Computed values

| crystal | case | theory | remark | core-level Cu 2p3/2 binding energy (from the Fermi level, calibrated to one measured line) [eV] | core-level Cu 2p3/2 binding-energy shift (relative to the substrate's own line) [eV] |
|---|---|---|---|---|---|
| clean Cu(111) surface | surface Cu atom (bonded to H and 9 Cu, and to Si of the adsorbate; 0.1 Å above the adsorbate-free surface's top heavy atom; one of 2 alike) beside the adsorbed product of the step SiH4 → SiH3* + H*, at a coverage of 1.14/nm² | RPBE ΔSCF on r2SCAN+rVV10 geometries | its lab check passed, but had no case like this; the product may have lower forms | 932.93 | 0.12 |